Computed values

diamond (C), substitutional Ni dopant, charge +1, spin 1/2, about C2v symmetry, nucleus: Ni with 4 C at 1.75 to 1.78 Å, part of the defect and with the most spin | PBEsol on HSE06 geometries (remark: transition-metal guests' couplings missed their lab check; much of the isotropic part may be the PAW potential's error; the orbital term is left out, and may be large) | isotropic component of the nickel-61 hyperfine tensor: 4.90 MHz
bare amorphous HfO2, Cl atom (in Cl3Hf; bonded to Hf; Cl-Hf 2.34 Å) of reacted HfCl4 (split into Cl3Hf (on Hf and O) and Cl (on Hf)), coverage 0.84 per nm² | HSE06 ΔSCF on r2SCAN+rVV10 geometries (remark: its lab check passed, but had no case like this; one small patch, and a learned potential made the glass; other products may be lower) | Cl 2p3/2 binding energy (referenced to the vacuum level of the adsorbate-free surface, calibrated to one measured line): 204.05 eV